Computed values

Crystal & Symmetry & Method & 4s orbital population per Ga atom (occupied states) & Ga 4s-band center vs. E$_F$ (occupied states) [eV] & 4p orbital population per Ga atom (occupied states) & Ga 4p-band center vs. E$_F$ (occupied states) [eV] \\
\hline
GdZnGa & No. 194 & r²SCAN & 1.3 & -6.53 & 2.8 & -2.06 \\